First-principles data

Task: estimate the HSE12s result for the (110) face of CdSn4Te5 (cadmium tin telluride) in I4 (7.0 Å thick layer) (remark: doubtful: this k-mesh is coarse for a metal).
Answer: ionization potential 4.57 eV

Q: What does DFT (LDA) give for a 2D form of HfSnS4 (hafnium tin sulfide) in Pmc2_1 (3 layers thick)?
A: The ionization potential is 6.70 eV.

Q: What does HISS give for a 2D form of Zr2Se3Te?
A: The ionization potential is 5.83 eV.

Task: estimate the HLE17 result for a sheet of CaI2 in R-3m (1 layer).
Answer: ionization potential 8.26 eV

Task: estimate the DFT-PBEsol result for the (010) face of Sr2FeTaO6 (strontium iron tantalum oxide) in P2_1/c (8.4 Å thick layer) (remark: not the ground state).
Answer: ionization potential 4.96 eV

Q: What does HISS give for the (11-20) face of InZnVF6 (indium zinc vanadium fluoride) in P312 (10.7 Å thick layer)?
A: The ionization potential is 7.39 eV.

Task: estimate the mTASK result for AlCuSeTe(010) surface in Cc (12.2 Å thick layer).
Answer: ionization potential 5.09 eV

Task: estimate the hybrid DFT (HSE06) result for the (100) face of K2CaBr4 (potassium calcium bromide) in C2/m (18.3 Å thick layer).
Answer: ionization potential 6.73 eV

Task: estimate the TM result for a sheet of Hf2SnS6 in P-31m (2 layers).
Answer: ionization potential 6.65 eV

Q: What does PBEsol+D3(BJ) give for Ga3NP2(100) surface in I-4m2 (5.5 Å thick layer)?
A: The ionization potential is 4.89 eV.

Task: estimate the rMS-RPBEl result for the (010) face of Rb2LiAs (rubidium lithium arsenide) in Cmcm (20.5 Å thick layer).
Answer: ionization potential 2.35 eV

Q: What does DFT-PBEsol give for the (11-20) face of BaPbF6 (barium lead fluoride) in R-3 (7.4 Å thick layer)?
A: The ionization potential is 9.34 eV.

Task: estimate the rev-vdW-DF2 result for Al3GaN3As(11-20) surface in P3m1 (8.2 Å thick layer).
Answer: ionization potential 4.38 eV

Q: What does WC give for the (100) surface of In3Ga2PSb4 in Imm2 (8.8 Å film)?
A: The ionization potential is 4.46 eV.

Task: estimate the r²SCAN+SOC result for the (001) face of Ra2PdO3 (radium palladium oxide) in Immm (13.5 Å thick layer).
Answer: ionization potential 2.03 eV

Task: estimate the HSE06+D3 result for a 2D form of TaO2I in Cmcm (2 layers thick).
Answer: ionization potential 6.13 eV

Q: What does DFT (LDA) give for a 2D form of Sb4STe5?
A: The ionization potential is 5.08 eV.

Q: What does HISS give for B2PAs(110) surface in I-42d (11.5 Å thick layer)?
A: The ionization potential is 6.16 eV.

Task: estimate the DFT-PBEsol result for the (001) surface of rutile HfO2 in P42/mnm (4.8 Å film).
Answer: ionization potential 4.74 eV

Q: What does DFT (LDA) give for the (11-20) face of Cs3Rb2CuSb2 (cesium rubidium copper antimonide) in R-3m (12.5 Å thick layer)?
A: The ionization potential is 2.42 eV.

Task: estimate the DFT-PBEsol result for AgLaSrSTe2(010) surface in Cmcm (21.6 Å thick layer).
Answer: ionization potential 3.74 eV

Q: What does rev-vdW-DF2 give for a 2D form of In2BiSbTe6 in Pm (layer number N = 1) (remark: doubtful)?
A: The ionization potential is 5.19 eV.

Q: What does r²SCAN+D3(BJ) give for a sheet of α-ZrNCl in Pmmn (2 layers)?
A: The ionization potential is 6.76 eV.

Q: What does hybrid DFT (HSE06) give for the (100) face of InAlSe2 (indium aluminum selenide) in P-1 (14.8 Å thick layer)?
A: The ionization potential is 5.14 eV.